First-principles data

| Crystal | Symmetry | Case | Functional | Remark | Result |
|---|---|---|---|---|---|
| Ta₂NbIr | No. 225 | - | SevenNet-0 (machine-learned potential) | - | volume per atom 17 Å^3/atom |
| SnBr2I2 | C2/c | at 3 GPa | LDA | without LO-TO splitting | highest-frequency Γ mode without LO–TO splitting 253 cm-1 |
| Ti₂Pd₃Ag | No. 99 | - | MACE-MPA-0 (machine-learned potential) | - | polycrystalline shear modulus in the Voigt-Reuss-Hill approximation 46.19 GPa; E_Hill 125.2 GPa; C11 170.8 GPa; C12 151.2 GPa; C13 105.8 GPa; C33 229.9 GPa |
| Pt4Ni | C2/m | - | HSE06 | doubtful: the cell isn't fully relaxed | net spin moment 0.6 μB per atom |
| NbRuCo₂ | No. 123 | - | r²SCAN | - | volume per atom 13 Å^3/atom |
| ZrPt₂Cu | No. 139 | - | r²SCAN | - | volume per atom 16 Å^3/atom |
| Al₂InGa | No. 123 | - | HSE06 | - | formation energy from the elements 0.1 eV/atom |
| Ge4Si3C | Pm | -2.4% biaxial strain in the (100) plane | PBEsol | - | near-Fermi-level density of states (DOS, window half-width ≈ 0.2 eV) 0.177 states/eV per atom; energy relative to the unstrained structure 12.58 meV per atom; mean in-plane normal stress in the tension-positive convention -4.513 GPa |
| Ga4AlP4As | Imm2 | -0.8% biaxial strain in the (010) plane | r²SCAN | - | lattice constant a 3.859 Å; b lattice parameter 3.907 Å; unit cell dimension c 27.26 Å; D_calc 4.078 g cm⁻³; average nearest-neighbor distance 2.363 Å; shortest Ga nearest-neighbour distance 2.355 Å |
| LaTlSe₂ | No. 194 | - | PBEsol | - | C13 29.00 GPa; C33 61.42 GPa; C44 21.09 GPa; isotropic Poisson ratio (VRH) 0.298; longitudinal wave velocity of the polycrystalline aggregate 3.118 km s⁻¹; polycrystalline shear wave velocity 1.673 km s⁻¹ |
| GaAl₄As₄Bi | No. 119 | - | mBEEF | - | orientationally averaged effective hole mass (harmonic average) 0.345 mₑ |
| EuIr₂Ge₂ | No. 69 | - | r²SCAN | - | net spin moment 1.4 μB per atom |
| Hg₂Cd₃S₃Te₂ | No. 160 | - | r²SCAN | - | D_calc 6.176 g cm⁻³; average nearest-neighbor distance 2.605 Å; lattice constant a 4.354 Å; unit cell dimension c 53.54 Å; average Hg-site bond length (4 nearest neighbors) 2.700 Å |
| Ti₃VC₂ | No. 166 | on the lattice of Ti3TaC2 | PBEsol | - | average nearest-neighbor distance 2.064 Å; average V-site bond length (3 nearest neighbors) 2.021 Å |
| γ-Mg₂SiO₄ | - | -1.2% biaxial strain in the (001) plane | rigid-ion Morse (force field) | - | energy relative to the unstrained structure 2.904 meV per atom; mean in-plane normal stress in the tension-positive convention -4.101 GPa |
| W2Mo2Ir3Pt | Cmm2 | - | r²SCAN | - | volume per atom 15 Å^3/atom |